Calculated properties

When CuNb2 in I4/mcm, tetragonal is calculated with v2-sregTM, the theoretical band gap is 0.0 eV.

We ran PET-OMat-S (machine-learned potential) on Nb2TiZrN4 (11-20) in P3m1, trigonal (6.0-Å-thick slab) and found that its surface energy is 2.2 J/m2.

When AlPtCoMn (110) in F-43m, cubic (4.2-Å-thick slab) is calculated with PBEsol+DMFT, the largest lasting moment of a d shell in the paramagnet is 3.970 μB and the largest instantaneous moment of a d shell is 4.054 μB.

When a neutral missing nitrogen atom in ZnHgC4N4S4 in P1, triclinic (28-atom supercell, elemental reference states) is calculated with DFT (PBEsol) (remark: doubtful: it relaxed to a cell whose proportions differ from the given one's by over 8%), the formation energy is 2.8 eV.

When YLa4Se5 (001) in I4/m, tetragonal (6.0-Å-thick slab) is calculated with r2SCAN+SOC, the work function is 2.7 eV.

We ran DFT (PBEsol) on RhCo4Ru3 in Pmm2, orthorhombic and found that its formation energy is 0.1 eV/atom.

When GaAl4B7P12 in P3m1, trigonal (distant dopant pair) is calculated with DFT (PBEsol) (remark: doubtful: the reference from which the result counts may be unsound), the interaction energy of the pair (negative for attraction) is -0.648 eV.

When a neutral missing titanium atom (site 3 of 3) in AlTaTi6C4 in P-6m2, hexagonal (48-atom supercell, elemental reference states) is calculated with DFT (PBEsol), the formation energy is 8.0 eV.

We ran DFT (PBEsol) on NiCoTaSi3 (11-20) in R3m, rhombohedral (9.6-Å-thick slab) and found that its work function is 4.6 eV.

We ran DFT (PBEsol) on Co2Mn2SiGe (11-20) in P-6m2, hexagonal (7.9-Å-thick slab) and found that its net magnetic moment is 1.0 μB/atom.

We ran HSE06 hybrid DFT on BaMg2P2O8 in P-3 and found that its formation energy is -2.8 eV/atom.

We ran HSE06 hybrid DFT on a neutral missing strontium atom (5-fold site) in BiGa5Sr5 in P-6m2, hexagonal (33-atom supercell) and found that its density of states within about 0.4 eV of the Fermi level is 0.284 states/eV per atom.

We ran r2SCAN meta-GGA on NiPt2Co (110) in P4/mmm, tetragonal (3.8-Å-thick slab) and found that its work function is 5.3 eV.

When the (110) surface of NbW4 in C2/m (12.7 Å film) is calculated with HSE06 hybrid DFT, the work function is 4.5 eV.

When a neutral missing molybdenum atom in a sheet of hafnium molybdate (HfMo2O8) (33-atom supercell) is calculated with r2SCAN meta-GGA, the height between the outermost atoms is 6.861 Å, the mean outward shift of the defect site's first shell of neighbours is -0.664 Å and the largest shift of a host atom is 1.987 Å.

When AlCdAsSe in R3m, rhombohedral is calculated with DFT (PBEsol), the formation energy is -0.5 eV/atom.